r²SCAN predicts that Rb₂Pb₂O₃ (P4₂/nnm) has a r2SCAN high-frequency relative permittivity of 4.44. r²SCAN gives Cs2HgZnF6 (P-6m2) a r2SCAN high-frequency relative permittivity of 2.63. r²SCAN predicts that Pb₆SiO₈ (F4̄3m) has a r2SCAN high-frequency relative permittivity of 4.70. r²SCAN predicts that βII-lithium orthovanadate has a r2SCAN high-frequency relative permittivity of 3.06.